TaV2Ru in No. 216 was studied in HISS, where its density of states within about 0.4 eV of the Fermi level equals 0.674 states/eV per atom. Ti4C3Sb in P63/mmc was studied in TASK, where its density of states within about 0.4 eV of the Fermi level equals 0.367 states/eV per atom. A neutral Fe vacancy (next to 11 Fe and 3 Sn) in Fe5Sn in P-3m1 (36-atom cell) was studied in GAM, where its density of states within about 0.4 eV of the Fermi level equals 0.663 states/eV per atom, its spin polarisation near the Fermi level equals -48.31 %, its net spin moment of the cell equals 75.69 μB and its largest spin moment on one atom equals 2.961 μB. Sn_W in WAs2 in No. 12 (25% Sn doping) was studied in r2SCAN+rVV10, where its density of states within about 0.4 eV of the Fermi level equals 0.366 states/eV per atom. A neutral Y-on-Ag antisite in Y2Pd5Ag in I4/mmm (32-atom cell) was studied in DFT (PBEsol), where its density of states within about 0.4 eV of the Fermi level equals 0.279 states/eV per atom. Within DFT (PBEsol), SnGe in No. 8 is found to have a density of states within about 0.4 eV of the Fermi level of 0.108 states/eV per atom. Within DFT (PBEsol), Pd5Ag2 in No. 15 is found to have a density of states within about 0.4 eV of the Fermi level of 1.324 states/eV per atom. Within DFT (PBEsol), neutral V_Zn (site 2 of 2) in Rh4CuZn3 in No. 139 (32-site supercell) is found to have a density of states within about 0.4 eV of the Fermi level of 1.183 states/eV per atom. Within r2SCAN meta-GGA, neutral H_i in RuPt4 in No. 87 (30-site supercell) is found to have a density of states within about 0.4 eV of the Fermi level of 1.241 states/eV per atom. Al_In in Mg2Pd9In in No. 123 (1/4 substitution) was studied in HSE06 hybrid DFT, where its density of states within about 0.4 eV of the Fermi level equals 0.596 states/eV per atom. MoN in No. 194 was studied in BEEF-vdW, where its density of states within about 0.4 eV of the Fermi level equals 0.464 states/eV per atom. Hf substituting for Sc in Mg3Sc3Rh2 in P-62m (1 in 9) was studied in DFT (PBEsol), where its density of states within about 0.4 eV of the Fermi level equals 0.727 states/eV per atom. Neutral V_Rh (site 2 of 2) in CrMnRh6 in No. 187 (24-site supercell) was studied in DFT (PBEsol) (remark: doubtful), where its density of states within about 0.4 eV of the Fermi level equals 1.138 states/eV per atom, its spin polarisation near the Fermi level equals 9.33 %, its net spin moment of the cell equals 4.605 μB and its largest spin moment on one atom equals 2.803 μB. Within vdW-DF3-opt1, TaB2 in No. 164 is found to have a density of states within about 0.4 eV of the Fermi level of 0.338 states/eV per atom. Within DFT (PBEsol), neutral N_i in Ti4P3 in No. 220 (28-site supercell) is found to have a density of states within about 0.4 eV of the Fermi level of 0.635 states/eV per atom. Ta_Nb in ZrNbAlC in No. 186 (1/8 substitution) was studied in LDA (VWN), where its density of states within about 0.4 eV of the Fermi level equals 0.361 states/eV per atom. Hf_Ti in H-phase Ti2AlC (1/16 substitution) was studied in HISS, where its density of states within about 0.4 eV of the Fermi level equals 0.257 states/eV per atom. Within r2SCAN+D3(BJ), Pt2CuAl6 in No. 71 is found to have a density of states within about 0.4 eV of the Fermi level of 0.375 states/eV per atom. Neutral Ag_Sn in Ag2SnSb in No. 11 (32-site supercell) was studied in r2SCAN meta-GGA, where its density of states within about 0.4 eV of the Fermi level equals 0.347 states/eV per atom. LaCo5P3 in No. 63 was studied in optPBE-vdW, where its density of states within about 0.4 eV of the Fermi level equals 0.793 states/eV per atom. Within DFT-LDA, Ti5Si3O in No. 193 is found to have a density of states within about 0.4 eV of the Fermi level of 0.558 states/eV per atom. Within HSE06 hybrid DFT, Ca_Sr (18-fold site) in Sr3Ag9In2 in No. 12 (1/6 substitution) is found to have a density of states within about 0.4 eV of the Fermi level of 0.364 states/eV per atom. Within r2SCAN+SOC, Ga_Al in Pt4Pd3Al in No. 12 (1/4 substitution) is found to have a density of states within about 0.4 eV of the Fermi level of 0.909 states/eV per atom. Ta3W2Mo3 in No. 166 was studied in v2-sregTM, where its density of states within about 0.4 eV of the Fermi level equals 0.565 states/eV per atom. HfNi6Ga6 in C2/m was studied in r2SCAN+SOC, where its density of states within about 0.4 eV of the Fermi level equals 0.562 states/eV per atom. Within r2SCAN meta-GGA, neutral V_Mg in MgGa5 in No. 155 (24-site supercell) is found to have a density of states within about 0.4 eV of the Fermi level of 0.350 states/eV per atom. Neutral V_N (site 1 of 2) in YHf2N3 in No. 71 (30-site supercell) was studied in r2SCAN meta-GGA, where its density of states within about 0.4 eV of the Fermi level equals 0.256 states/eV per atom. Within HSE06 hybrid DFT, neutral Ti_Ir in TiIr2Ga in No. 123 (32-site supercell) is found to have a density of states within about 0.4 eV of the Fermi level of 0.313 states/eV per atom. Within HSE06 hybrid DFT, Ag_Cu in CaCu2Si in No. 194 (1/16 substitution) (remark: doubtful) is found to have a density of states within about 0.4 eV of the Fermi level of 0.246 states/eV per atom. As_Si (site 4 of 11) in Si11C in No. 156 (2.27% As doping) was studied in r2SCAN meta-GGA, where its density of states within about 0.4 eV of the Fermi level equals 0.104 states/eV per atom. Si_Al (4-fold site) in La2Ag4ZnAl3 in No. 21 (1/9 substitution) was studied in optB88-vdW, where its density of states within about 0.4 eV of the Fermi level equals 0.629 states/eV per atom. Within AM05, neutral V_Ru in Ti2Ru in No. 123 (24-site supercell) is found to have a density of states within about 0.4 eV of the Fermi level of 0.979 states/eV per atom.